Formula & Symmetry & Case & Method & Remark & Surface energy γ [J m-2] & experiment \\
\hline
BCo$_2$ & I4/mcm & (101) facet, t$_{film}$ = 4.8 Å & DFT (PBE) & - & 2.7 & - \\
tetragonal Ge$_2$Mo & - & (001) facet, t$_{film}$ = 12.3 Å & DFT (PBE) & doubtful: it includes the strain energy of another functional's geometry & 1.4 & - \\
AlO$_3$Sc & C2/m & (001) facet, t$_{film}$ = 5.8 Å & DFT (PBE) & - & 1.2 & - \\
CoNiSi4 & C2/m & (100) surface, 6.2 Å film & MACE-MPA-0 (machine-learned potential) & - & 1.3 & - \\
CaLi$_2$Si & P4/mmm & (110) facet, t$_{film}$ = 10.0 Å & SevenNet-l3i5 (machine-learned potential) & - & 0.3 & - \\
layered hexagonal AlN & - & (0001) facet, t$_{film}$ = 10.5 Å & DFT (PBEsol) & - & 1.0 & - \\
B2 NiAl & Pm-3m & (110) surface, 12.0 Å film & EAM (force field) & - & 1.9 & - \\
L12 Fe3Pd & Pm-3m & (111) surface, 6.4 Å film & SevenNet-l3i5 (machine-learned potential) & - & 1.7 & - \\
NbV2Si6 & C222 & (001) surface, 12.9 Å film & DFT (PBE) & - & 2.2 & - \\
MgTe$_3$Zn$_2$ & P3m1 & (11$\bar{2}$0) facet, t$_{film}$ = 8.7 Å & PBE+D3(BJ) & doubtful: it includes the strain energy of another functional's geometry & 0.4 & - \\
fcc Ni & - & (111) facet, t$_{film}$ = 10.2 Å & EAM (force field) & - & 1.4 & Ni (Fm-3m): mean surface energy = 1.9 J/m² \\
monoclinic HNaO & P2$_1$/m & (010) facet, t$_{film}$ = 15.2 Å & r2SCAN+D3(BJ) & doubtful: it includes the strain energy of another functional's geometry & 0.6 & - \\
orthorhombic BCr & - & (001) facet, t$_{film}$ = 7.3 Å & DFT (PBE) & doubtful & 4.0 & - \\
PdNiGeSi & Pmn21 & (100) surface, 5.2 Å film & r2SCAN meta-GGA & doubtful: it includes the strain energy of another functional's geometry & 1.4 & - \\
CoNi$_6$ & C2/m & (100) facet, t$_{film}$ = 9.9 Å & DFT (PBEsol) & - & 2.6 & - \\
C$_2$SiV & R3m & (11$\bar{2}$0) facet, t$_{film}$ = 4.6 Å & PET-OMat-S (machine-learned potential) & - & 2.1 & - \\